Methylsilane adsorbed on a-Si₃N₄ with 4.3 NH₂/nm² and 4.3 NH/nm² (supercell area 1.16 nm², p_gas = 10 Pa) was studied in transition-state theory on optB88-vdW//r2SCAN+rVV10 (remark: not checked against measurements; one patch of a glass that a learned potential made; the slab has a lower form), where its log10 of the equilibrium fractional coverage by the intact molecule, ignoring reactions (250 °C) equals -7.7. Tetrakis(dimethylamido)hafnium adsorbed on a full inhibitor layer of (dimethylamino)trimethylsilane (bound by SiMe3(NMe2) + H* → SiC3H9* + C2H7N; 2.7 per nm²) on amorphous WO₃ with 4.1 OH/nm² (model of the native oxide on W) (supercell area 1.46 nm², p_gas = 10 Pa) was studied in transition-state theory on optB88-vdW//r2SCAN+rVV10 (remark: not checked against measurements; one patch of a glass that a learned potential made; with estimated vibrations), where its log10 of the equilibrium fractional coverage by the intact molecule, ignoring reactions (250 °C) equals -7.2. MoCl5 adsorbed on a full inhibitor layer of acetic acid (bound by AcOH + OH* → C2H3O2* + H2O; 3.8 per nm²), less one molecule per cell, on disordered RuO2 layer on Ru(0001), with 3.8 OH per nm² (a model of ruthenium's native oxide) (1.57 nm² cell, gas at 10 Pa) was studied in transition-state theory on r2SCAN+rVV10 (remark: not checked against measurements; one patch of a glass that a learned potential made; the reference layer relaxed to a lower form; with estimated vibrations), where its log10 of the equilibrium fractional coverage by the intact molecule, ignoring reactions (400 °C) equals -0.6. Within transition-state theory on r2SCAN+rVV10, (cyclopentadienyl)tris(dimethylamido)hafnium adsorbed on a full inhibitor layer of HCOOH (bound by HCOOH + OH* → CHO2* + H2O; 4.1 per nm²) on amorphous SiO₂ surface bearing 4.1 OH groups per nm² (supercell area 1.45 nm², p_gas = 10 Pa) (remark: not checked against measurements; one patch of a glass that a learned potential made; the slab has a lower form; with estimated vibrations) is found to have a log10 of the equilibrium fractional coverage by the intact molecule, ignoring reactions (250 °C) of -9.7. RuO4 adsorbed on a full inhibitor layer of HCOOH (bound by HCOOH → CHO2* + ½ H2; 5.6 per nm²) on bare TiN(100) surface (supercell area 1.78 nm², p_gas = 10 Pa) was studied in transition-state theory on optB88-vdW//r2SCAN+rVV10 (remark: not checked against measurements; its electronic state is in doubt; the adsorbed precursor is ionized, so this holds only at about one per cell; with estimated vibrations), where its log10 of the equilibrium fractional coverage by the intact molecule, ignoring reactions (250 °C) equals -3.6. C6H6 adsorbed on amorphous HfO2 with 6.7 OH per nm² (1.19 nm² cell, gas at 10 Pa) was studied in transition-state theory on rev-vdW-DF2//r2SCAN+rVV10 (remark: not checked against measurements; one patch of a glass that a learned potential made), where its log10 of the equilibrium fractional coverage by the intact molecule, ignoring reactions (250 °C) equals -6.1. Tricarbonyl(2,3-dimethylbutadiene)ruthenium adsorbed on a full inhibitor layer of butanal (bound by butanal → C4H7O* + ½ H2; 3.8 per nm²), less one molecule per cell, on clean Ru(0001) surface (supercell area 1.57 nm², p_gas = 10 Pa) was studied in transition-state theory on optB88-vdW//r2SCAN+rVV10 (remark: not checked against measurements; it binds more strongly between the inhibitors; with estimated vibrations), where its log10 of the equilibrium fractional coverage by the intact molecule, ignoring reactions (250 °C) equals -9.2. Within transition-state theory on optB88-vdW//r2SCAN+rVV10, MoCl5 adsorbed on a full inhibitor layer of ethanol (bound by EtOH + OH* → C2H5O* + H2O; 4.7 per nm²) on amorphous Ta₂O₅ surface bearing 4.7 OH groups per nm² (supercell area 1.27 nm², p_gas = 10 Pa) (remark: not checked against measurements; it binds more strongly between the inhibitors; one patch of a glass that a learned potential made; rates may be too high at low temperature; the slab has a lower form; with estimated vibrations) is found to have a log10 of the equilibrium fractional coverage by the intact molecule, ignoring reactions (400 °C) of -8.3. Within transition-state theory on r2SCAN+rVV10, MoO2Cl2 adsorbed on a full inhibitor layer of methanesulfonic acid (bound by MeSO3H → CH3SO3* + ½ H2; 5.9 per nm²), less one molecule per cell, on bare Mo(110) (1.54 nm² cell, gas at 10 Pa) (remark: not checked against measurements; the reference layer relaxed to a lower form; with estimated vibrations) is found to have a log10 of the equilibrium fractional coverage by the intact molecule, ignoring reactions (400 °C) of -4.8. H2 adsorbed on amorphous Al₂O₃ surface with 7.2 OH groups per nm² after bis(tert-butylimido)bis(dimethylamido)molybdenum reacts with O-H* to form O-Mo(NtBu)2(NMe2)* and release dimethylamine (supercell area 2.22 nm², p_gas = 10 Pa) was studied in transition-state theory on optB88-vdW//r2SCAN+rVV10 (remark: not checked against measurements; one patch of a glass that a learned potential made; the precursor's own reaction is doubtful; the slab has a lower form), where its log10 of the equilibrium fractional coverage by the intact molecule, ignoring reactions (250 °C) equals -7.8. ZrCl4 adsorbed on a full inhibitor layer of aniline (bound by aniline → C6H6N* + ½ H2; 2.0 per nm²) on clean W(110) surface (supercell area 1.48 nm², p_gas = 10 Pa) was studied in transition-state theory on r2SCAN+rVV10 (remark: not checked against measurements; the reference layer relaxed to a lower form; with estimated vibrations), where its log10 of the equilibrium fractional coverage by the intact molecule, ignoring reactions (250 °C) equals 0.0. Within transition-state theory on rev-vdW-DF2//r2SCAN+rVV10, tetrakis(dimethylamido)hafnium adsorbed on a full inhibitor layer of benzenethiol (bound by PhSH → C6H5S* + ½ H2; 5.4 per nm²), less one molecule per cell, on clean Cu(111) surface (supercell area 1.48 nm², p_gas = 10 Pa) (remark: not checked against measurements; with estimated vibrations) is found to have a log10 of the equilibrium fractional coverage by the intact molecule, ignoring reactions (250 °C) of -10.6. Bis(cyclopentadienyl)ruthenium adsorbed on Si(100) (2×1) reconstructed surface with every dimer atom capped by one H (supercell area 1.18 nm², p_gas = 10 Pa) was studied in transition-state theory on r2SCAN+rVV10 (remark: not checked against measurements), where its log10 of the equilibrium fractional coverage by the intact molecule, ignoring reactions (250 °C) equals -7.7. Within transition-state theory on optB88-vdW//r2SCAN+rVV10, GeH4 adsorbed on clean germanium (100) surface with p(2×2) ordering of buckled dimers (supercell area 1.28 nm², p_gas = 10 Pa) (remark: not checked against measurements) is found to have a log10 of the equilibrium fractional coverage by the intact molecule, ignoring reactions (250 °C) of -7.6. Within transition-state theory on rev-vdW-DF2//r2SCAN+rVV10, H2 adsorbed on amorphous MoO3 with 4.1 OH per nm² (a model of molybdenum's native oxide), carrying the product of O-H* + MoO2Cl2 → O-MoO2Cl* + HCl (1.46 nm² cell, gas at 10 Pa) (remark: not checked against measurements; one patch of a glass that a learned potential made; the precursor's own reaction is doubtful) is found to have a log10 of the equilibrium fractional coverage by the intact molecule, ignoring reactions (250 °C) of -6.8. Within transition-state theory on rev-vdW-DF2//r2SCAN+rVV10, ethanol adsorbed on bare Co(0001) (0.84 nm² cell, gas at 10 Pa) (remark: this method missed its lab check on desorption) is found to have a log10 of the equilibrium fractional coverage by the intact molecule, ignoring reactions (250 °C) of -6.5.